According to DFT (r2SCAN), trigonal FeIY (#164) (remark: the magnetic order is undecided) has a magnetic moment of 0.39 μ_B/atom.
According to DFT-PBE, tetragonal B₄CeOs₄ (#86) has a magnetic moment of 0.00 μ_B/atom.
According to r²SCAN+rVV10, RbInTe2 (I4/mcm) has a magnetic moment of 0.00 μ_B/atom.
At the DFT (r2SCAN) level, RbSbSe2 (R-3m) shows a magnetic moment of 0.00 μ_B/atom.
At the DFT (r2SCAN) level, GdNiIrSi2 (I-4m2) shows a magnetic moment of 1.56 μ_B/atom.
At the r²SCAN+rVV10 level, hexagonal KTaTe₃ (#194) shows a magnetic moment of 0.00 μ_B/atom.
At the hybrid DFT (HSE06) level, tetragonal Hg₂O₄Si (#88) shows a magnetic moment of 0.00 μ_B/atom.
At the DFT (r2SCAN) level, trigonal CoFeSi (#164) shows a magnetic moment of 1.00 μ_B/atom.
At the DFT (r2SCAN) level, orthorhombic La₄O₄Se₃ (#38) shows a magnetic moment of 0.00 μ_B/atom.
According to DFT (r2SCAN), rhombohedral Ag₃Pt (#166) has a magnetic moment of 0.00 μ_B/atom.
According to DFT-PBE, trigonal AlLi₈ (#164) has a magnetic moment of 0.00 μ_B/atom.
At the r²SCAN+U level, La2MnTcO6 (P21/c) shows a magnetic moment of 0.20 μ_B/atom.
At the DFT (r2SCAN) level, triclinic ArCl₃CsZn (#2) shows a magnetic moment of 0.00 μ_B/atom.
According to DFT (r2SCAN), V3CoB2 (Pmm2) has a magnetic moment of 0.36 μ_B/atom.
According to DFT-PBEsol, tetragonal Al₂Mg₉Ni₄O₁₆ (#123) has a magnetic moment of 0.00 μ_B/atom.
According to DFT (r2SCAN), SrTiF5 (P21/c) (remark: the magnetic order is undecided) has a magnetic moment of 0.14 μ_B/atom.